| Formula | Symmetry | Functional | Remark | Mean electron mass [electron masses] |
|---|---|---|---|---|
| Li3Zr3PdPt2Ga3 | Imm2 | MS-B86bl | doubtful | 1.55 |
| BeCdGe2As4 | I-4 | DFT-r2SCAN | - | 0.21 |
| ZnAlPSe | R3m | MN15-L | - | 0.35 |
| InBN2 | P-4m2 | r2SCAN+rVV10 | - | 0.18 |
| Li4BaSb2 | R-3m | DFT (LDA) | - | 0.38 |
| Ga2AlAsSe2S | Cm | DFT-PBEsol | - | 0.12 |
| Ba2LuAuO6 | Fm-3m | HLE16 | doubtful | 0.48 |
| MgHgZnSe3 | Pmm2 | DFT-r2SCAN | - | 0.12 |
| ZnGa4P4S | R3m | DFT (LDA) | - | 0.14 |
| Mg4SnGeO8 | F-43m | r2SCAN+D3(BJ)-ATM | - | 0.33 |
| Hf4N4At3Br | Fmm2 | r2SCAN+D3(BJ) | - | 0.43 |
| NbS2H | R3m | r2SCAN+rVV10 | - | 0.71 |
| CdCu2SiSe4 | I-42m | HISS | - | 0.16 |
| YIn2BiSeS3 | Pm | DFT-r2SCAN | doubtful | 0.30 |
| ScAlTa2O8 | Imm2 | DFT-HSE06 | - | 0.89 |
| Bi3SbO8 | P-1 | DFT-r2SCAN | - | 0.94 |